Computed values

1. V5Cr (space group Cmmm, orthorhombic): r2SCAN ω_p 6.14 eV, rms Fermi velocity ⟨v_F²⟩^(1/2) 3.80 ×10⁵ m/s, ρ_0λ product 5.35 ×10⁻¹⁶ Ω m², minimum unscreened plasma frequency 5.41 eV, Drude plasma energy (maximum over directions) 6.76 eV, ρ × λ (best axis) 4.42 ×10⁻¹⁶ Ω m²
2. La2Pd4Al3Sn (space group P-4m2, tetragonal): r2SCAN imaginary part of the dielectric constant due to interband transitions at 0.5 eV 84, imaginary part of the dielectric constant due to interband transitions at 0.75 eV 57, imaginary part of the dielectric constant due to interband transitions at 1 eV 36, imaginary part of the dielectric constant due to interband transitions at 1.25 eV 26, imaginary part of the dielectric constant due to interband transitions at 1.5 eV 19, imaginary part of the dielectric constant due to interband transitions at 2 eV 12